First-principles data

HSE06 predicts that rhombohedral aluminium carbide (+1.2% uniaxial strain along [11-20]) has a theoretical smallest valence-to-conduction band gap at the same k-point of 2.894 eV. r²SCAN gives tetragonal Ga3P2As (I-4m2, #119) (-2% biaxial strain in the (001) plane) a strain perpendicular to the (001) plane of 1.701 %. r2SCAN+rVV10 predicts that trigonal BeZn7S5Se3 (P3m1, #156) has a directionally averaged hole effective mass (harmonic mean) of 0.440 mₑ. GGA-PBEsol gives Zn5Se2Te3 (R3m) a bulk elastic modulus of 55 GPa. GGA-PBEsol gives orthorhombic Ta2MnVPt4 (Cmmm, #65) a heat of formation of -0.60 eV per atom. HSE06 gives tetragonal FrCs4HBr4 (I4/m, #87) a cell length a of 11.44 Å, a c-axis lattice parameter of 7.260 Å, a crystallographic density Dx of 3.756 g/cm3, a mean NN distance of 3.508 Å, a smallest first-neighbour distance of cesium of 3.411 Å and a longest Cs bond length in the first coordination shell of 3.784 Å. TM gives monoclinic Ta2NbC2 (C2/c, #15) a density of states within about 0.2 eV of the Fermi energy of 0.368 states/eV per atom. r²SCAN predicts that orthorhombic TaCo2B4 (Immm, #71) (remark: without LO-TO splitting) has a highest phonon wavenumber at q = 0 (without LO–TO splitting) of 823 cm^-1. r2SCAN+rVV10 gives LaPdMnGe2 (I-4m2) (+2% biaxial strain in the (110) plane) a net magnetic moment μ of 0.84 μ_B/atom. r²SCAN gives Pb3Sn2Se4Te (R3m) (+2.25% shear strain between [0001] and [1-100]) (remark: without LO-TO splitting) a highest phonon wavenumber at q = 0 (without LO–TO splitting) of 158 cm^-1. LDA predicts that orthorhombic KTaO3 (KTO) (Cmmm, #65) has an energy difference ΔE with respect to the Pm-3m phase of 57.48 meV per atom. HSE06 gives alpha-ThSi2-type lanthanum digermanide (I4_1/amd, #141) (+1% uniaxial strain along [001]) a mean atomic volume of 24.0 Å^3/atom.